HF-assisted Si(NH2)3-NHSiH3 + H2O reaction (aqueous Si–N cleavage, silicon nitride cluster model), associative pathway, 3 additional explicit waters, etchant concentration 1 mol/L by ωB97M-V/SMD//B3LYP-D4 (remark: this method missed its lab check) -> electronic energy of the reactant complex relative to the separated reactants -68.6 kJ/mol, electronic energy of the first transition state relative to the separated reactants (Si-O forms) -52.6 kJ/mol, electronic energy of the first intermediate relative to the separated reactants (adduct) -58.3 kJ/mol, electronic energy of the second transition state relative to the separated reactants (2 H transfers) -54.3 kJ/mol, electronic energy of the second intermediate relative to the separated reactants (adduct) -75.5 kJ/mol, electronic energy of the third transition state relative to the separated reactants (H transfer) -53.9 kJ/mol
one Ir atom on free-standing monolayer GaSe with one Se vacancy in the upper face by r2SCAN+rVV10 (remark: this method missed its lab check) -> binding energy (at its deepest site, against the free atom, positive if bound) 7.87 eV, energy relative to the free atom (at the transition state for passing through) -1.81 eV, energy relative to bulk Ir (at its deepest site) -0.29 eV, energy relative to bulk Ir (at the transition state for passing through) 5.78 eV, energy relative to an adatom on the pristine sheet (at its deepest site) -6.30 eV, energy relative to an adatom on the pristine sheet (at the transition state for passing through) -0.24 eV
amorphous oxide of In and Ga in the atomic ratio 3:1, O atom (bonded to 2 In and 2 Ga; 2.63 Å from the defect) at interstitial H (charge -1; as H on metal; nearest metals In at 1.8 Å, In at 1.9 Å, Ga at 2.8 Å, Ga at 3.2 Å and In at 3.5 Å) by r2SCAN meta-GGA (remark: such values missed their lab check; a learned potential made the glass; usually not the lowest form at this charge) -> quadrupole coupling C_Q of ¹⁷O 2.94 MHz, field-gradient asymmetry η 0.38
3C-SiC, Fe on the C site, uncharged defect, iron relaxed away from the ideal site, effectively an interstitial with an adjacent vacancy by DFT (PBEsol) (remark: from a small supercell, whose images affect the defect strongly; rough, as a distortion around the defect is nearly unstable) -> stretching force constant between Fe and Si (the 3 nearest Si among the neighbors of Fe and of its starting site) 12.4 eV/Å², stretching force constant between Fe and C (the 3 nearest C among the neighbors of Fe and of its starting site) 4.7 eV/Å², stretching force constant between Fe and Si (the 4th nearest Si among the neighbors of Fe and of its starting site) -4.2 eV/Å²
amorphous In-Ga-Zn oxide (In:Ga:Zn = 1:1:2), O atom (bonded to 1 Ga and 3 Zn; 3.34 Å from the defect) at interstitial H (charge +1; as a hydroxyl; nearest metals Zn at 2.2 Å, Zn at 2.4 Å, Zn at 2.5 Å, Ga at 2.5 Å and In at 2.7 Å) by r2SCAN meta-GGA (remark: such values missed their lab check; a learned potential made the glass) -> quadrupole coupling C_Q of ¹⁷O -0.82 MHz, field-gradient asymmetry η 0.66
surface reaction MoO(HCl)(NH2)(ads) → MoO(NH2)(ads) + HCl(ads) on Mo/N-terminated β-Mo2N(001) by RPBE//rev-vdW-DF2 (remark: this method puts whole depositions too far uphill) -> reaction energy (each species adsorbed separately) -0.75 eV
OH-terminated amorphous Al2O3 (7.2 OH nm⁻²), reaction O-H* + MoOCl4 → O-MoOCl3* + HCl at a full inhibitor layer of ethanol (bound by EtOH + OH* → C2H5O* + H2O; 5.4 per nm²), less one molecule per cell,, supercell area 1.11 nm², p_gas = 10 Pa by transition-state theory on optB88-vdW//r2SCAN+rVV10 (remark: not checked against measurements; from a constrained structure, not a true saddle; one patch of a glass that a learned potential made; the slab has a lower form; with estimated vibrations) -> log10 of the net rate per site in s⁻¹, ignoring competing reactions (250 °C) -10.0, log10 of the net rate per site in s⁻¹, ignoring competing reactions (400 °C) -7.9, log10 of the net rate per site in s⁻¹, ignoring competing reactions (550 °C) -6.5
Mo (110), bare, reaction [C4H9S]* + Mo(NtBu)2(NMe2)2 → NMe2* + [C4H9S]Mo(NtBu)2(NMe2) (Mo(NtBu)2(NMe2)2 = bis(tert-butylimido)bis(dimethylamido)molybdenum) at a full inhibitor layer of butanethiol (bound by BuSH → C4H9S* + ½ H2; 5.9 per nm²), supercell area 1.54 nm², p_gas = 10 Pa by transition-state theory on r2SCAN+rVV10 (remark: not checked against measurements; a surface atom is drawn up, over an unknown barrier; an inhibitor lifts off the surface, over an unknown barrier; from a constrained structure, not a true saddle; the final products' energy is unknown; with estimated vibrations) -> log10 of the net rate per site in s⁻¹, ignoring competing reactions (150 °C) -98.5, log10 of the net rate per site in s⁻¹, ignoring competing reactions (250 °C) -80.9, log10 of the net rate per site in s⁻¹, ignoring competing reactions (350 °C) -68.9
Zr(C4H4O6)(H2O)6²⁺ (aq), square antiprismatic, singlet, ligand bound by 1 alcohol O and 1 carboxyl O, protonated at alcohol O and carboxyl O; ligand, in any protonation state: L-tartrate by ωB97M-V/SMD//B3LYP-D4 with no outer waters -> Wiberg bond order from Zr to the ligand's alcohol O 0.85, Wiberg bond order from Zr to the ligand's carboxyl O 0.54, lowest Wiberg bond order from Zr to water 0.32, highest Wiberg bond order from Zr to water 0.38
CH2NH2(ads) → CH2(ads) + NH2(ads) on Si-terminated t-WSi2(112) by RPBE//rev-vdW-DF2 -> activation barrier from the adsorbed reactant 1.08 eV
gaseous GaHMe2, name: hydridodimethylgallium by binary-encounter-Bethe (BEB) theory on Hartree-Fock orbitals with an ωB97M-V threshold (remark: not checked against measurements) -> electron-impact ionization rate coefficient (Maxwellian electrons, kT = 2 eV) 2.2e-16 m³/s, electron-impact ionization rate coefficient (Maxwellian electrons, kT = 3 eV) 1.9e-15 m³/s, electron-impact ionization rate coefficient (Maxwellian electrons, kT = 5 eV) 1.3e-14 m³/s, electron-impact ionization rate coefficient (Maxwellian electrons, kT = 10 eV) 6.6e-14 m³/s
a free-standing (110) film of 8 cation layers cut from monoclinic (P21/c) HfO2, with 1 HCl taken up on each face per 38 Å² cell by r2SCAN on r2SCAN+rVV10 geometries (remark: not checked against measurements; sensitive to the arrangement of H) -> magnitude of the difference between its faces' vacuum levels 0.00 eV
bare MgO(100), etch step SOCl2(g) → Cl (on 1 Mg) + SOCl (on 2 Mg and 1 O) (SOCl2 breaking its S-Cl bond), 1.41 nm² cell by r2SCAN+rVV10 -> highest occupied level of the slab (before the step, relative to vacuum) -5.46 eV, lowest unoccupied level of the slab (before the step, relative to vacuum) -1.39 eV, change in the cell's outward dipole (at the transition state, from the surface before the step) -1.07 e Å
amorphous In2O3, O atom (bonded to 3 In; 2.65 Å from the defect) at an O vacancy holding one H (charge -1; as H on metal; the missing O was bonded to 3 In; nearest metals In at 1.8 Å, In at 1.9 Å, In at 2.2 Å, In at 3.5 Å and In at 3.5 Å) by HSE06 on r2SCAN geometries (remark: such values missed their lab check; a learned potential made the glass; it may ionize in a larger cell; metals trap two of the electrons, and in HSE06 such forms are almost never as stable as charge +1) -> quadrupole coupling C_Q of ¹⁷O 4.03 MHz
InGaZnO4 (amorphous, low density, 4.75 g/cm³), O atom (neighbours Ga at 1.91 Å (which has 4 O), In at 1.99 Å (4 O), In at 2.04 Å (5 O); 2.8 Å from the defect) at an O vacancy holding one H (charge +1; as H on metal; the missing O was bonded to 2 In and 1 Ga; nearest metals Ga at 1.8 Å, In at 2.3 Å, In at 2.7 Å, Zn at 3.2 Å and In at 3.5 Å) by HSE06 on r2SCAN geometries (remark: such values missed their lab check; a learned potential made the glass) -> quadrupole coupling C_Q of ¹⁷O 5.49 MHz, field-gradient asymmetry η 0.38
gas-phase electron-impact dissociative ionization e + SnFCl2 → SnFCl⁺ + Cl + 2e by B2GP-PLYP-D3(BJ)//ωB97X-D3(BJ) (remark: not checked against measurements) -> thermochemical threshold energy at 0 K 12.08 eV